Crystal	Symmetry	Case	Method	Remark	Energy of formation [eV]
Pt2WMg	P4/mmm, No. 123	neutral Mg vacancy (V_{Mg}), relative to the pure elements, supercell of 32 atoms	PET-MAD-S 1.6 (machine-learned potential)	-	1.70
Pt3IrSr2Ge4	P-4m2, No. 115	neutral Sr self-interstitial (Sr_{i}), relative to the pure elements, supercell of 30 atoms	PBEsol	-	4.25
Sn2Pb2Se3Te	Pmmm, No. 47	neutral Te vacancy (V_{Te}), relative to the pure elements, supercell of 32 atoms	r²SCAN	-	2.04
AgLuCs2Br6	Fm-3m, No. 225	neutral O interstitial defect (O_{i}), relative to the pure elements, supercell of 30 atoms	optB88-vdW	doubtful: it includes the strain energy of another functional's geometry	0.03
Na4Ag2SbBi	Amm2, No. 38	neutral antisite Bi on the Na sublattice (Bi_{Na}) (site 2 of 2), relative to the pure elements, supercell of 32 atoms	PBEsol	-	1.19
BiScSe	P4/nmm, No. 129	neutral H interstitial defect (H_{i}), relative to the pure elements, supercell of 24 atoms	LDA	doubtful: it includes the strain energy of another functional's geometry	0.12
GaRh2CaGe	I4mm, No. 107	neutral Ca vacancy (V_{Ca}), relative to the pure elements, supercell of 25 atoms	HSE06	doubtful: it includes the strain energy of another functional's geometry	3.57
Sn8Cu7Au	P2/m, No. 10	neutral H interstitial defect (H_{i}), relative to the pure elements, supercell of 32 atoms	PBEsol	-	0.68
Hf4SSe3Te4	Pm, No. 6	neutral antisite S on the Te sublattice (S_{Te}) (site 4 of 4), relative to the pure elements, supercell of 24 atoms	LDA	doubtful: it includes the strain energy of another functional's geometry	-1.17
In2Pd9Sb	P4/mmm, No. 123	neutral antisite In on the Pd sublattice (In_{Pd}) (site 4 of 4), relative to the pure elements, supercell of 24 atoms	LDA	doubtful: it includes the strain energy of another functional's geometry	-0.63
Ba2MgPd4In3	P-4m2	neutral Pd vacancy (site 1 of 3), 30-atom cell, from the pure elements	r²SCAN	-	1.06
AgLa5Te8	I-4, No. 82	neutral antisite Ag on the Te sublattice (Ag_{Te}) (site 1 of 2), relative to the pure elements, supercell of 28 atoms	r²SCAN	-	2.80
PbPdTi	F-43m, No. 216	neutral Pb vacancy (V_{Pb}), relative to the pure elements, supercell of 24 atoms	HSE06	doubtful: it includes the strain energy of another functional's geometry	4.65
CaBa3Te4	Cmmm, No. 65	neutral antisite Ca on the Ba sublattice (Ca_{Ba}) (site 2 of 2), relative to the pure elements, supercell of 32 atoms	BEEF-vdW	doubtful: it includes the strain energy of another functional's geometry	0.32
Sc4In3AlN8	Pm	neutral Al-on-In antisite (site 2 of 3), 32-atom cell, from the pure elements	LDA	doubtful: it includes the strain energy of another functional's geometry	-2.21
cesium tetrachloroplatinate	P4/mmm, No. 123	neutral Cs vacancy (V_{Cs}), relative to the pure elements, supercell of 28 atoms	WC	doubtful: it includes the strain energy of another functional's geometry	4.81
Ga7Ag	Fm-3m, No. 225	neutral Ag vacancy (V_{Ag}), 32-site supercell, μ_Ga at the Ga-rich limit	SOGGA	doubtful: it includes the strain energy of another functional's geometry	0.29
AlGa6BAs8	Pm, No. 6	neutral antisite B on the As sublattice (B_{As}) (site 7 of 8), relative to the pure elements, supercell of 32 atoms	LDA	doubtful: it includes the strain energy of another functional's geometry	2.74
MgRhPdGa	F-43m	neutral Ga-on-Pd antisite, 32-atom cell, from the pure elements	LDA	doubtful: it includes the strain energy of another functional's geometry	1.89
Ni7Ti	Fm-3m, No. 225	neutral antisite Ti on the Ni sublattice (Ti_{Ni}) (next to 12 Ni), 32-site supercell, μ_Ti at the Ti-rich limit	MACE-MPA-0 (machine-learned potential)	-	-2.76
AlIn3N2P2	Amm2, No. 38	neutral N vacancy (V_{N}) (next to 4 In), relative to the pure elements, supercell of 32 atoms	PBEsol	-	0.62
AlIn3P4	R-3m, No. 166	neutral Al self-interstitial (Al_{i}), relative to the pure elements, supercell of 32 atoms	PBEsol	-	0.03
GeSi2C2Sn	P6_3mc, No. 186	neutral antisite Sn on the Si sublattice (Sn_{Si}) (3-fold site), relative to the pure elements, supercell of 36 atoms	r²SCAN	-	-0.18
RbGaHf2O6	P4/mmm	neutral Ga-on-Hf antisite, 30-atom cell, from the pure elements	PBEsol	-	6.75
SnSiGe2	Pmc2_1, No. 26	neutral antisite Ge on the Si sublattice (Ge_{Si}), relative to the pure elements, supercell of 32 atoms	HSE06	-	-0.05
Al6Rh2CoRu3	Cmmm, No. 65	neutral Ru vacancy (V_{Ru}) (site 1 of 2), relative to the pure elements, supercell of 36 atoms	PBEsol	doubtful	1.77
In4AuIrSr2	Amm2, No. 38	neutral Au vacancy (V_{Au}), relative to the pure elements, supercell of 32 atoms	vdW-DF-cx	doubtful: it includes the strain energy of another functional's geometry	1.53
Al3Pt4ScCa2	P-4m2, No. 115	neutral Al vacancy (V_{Al}) (8-fold site), relative to the pure elements, supercell of 30 atoms	PBEsol	-	2.15
Pt9Ti2Ge	P4/mmm, No. 123	neutral antisite Ti on the Pt sublattice (Ti_{Pt}) (site 2 of 4), relative to the pure elements, supercell of 24 atoms	MACE-MPA-0 (machine-learned potential)	-	-0.07
Pt2TiZrSi2	R3m, No. 160	neutral Si vacancy (V_{Si}) (10-fold site), relative to the pure elements, supercell of 24 atoms	MACE-MPA-0 (machine-learned potential)	-	3.09
Cd5Se2Te3	Imm2, No. 44	neutral antisite Te on the Se sublattice (Te_{Se}), relative to the pure elements, supercell of 30 atoms	HSE06	-	0.33
VTa2N3	P-6m2, No. 187	neutral vanadium vacancy (Vac_{V}), relative to the pure elements, supercell of 24 atoms	mBEEF	doubtful: it includes the strain energy of another functional's geometry	3.95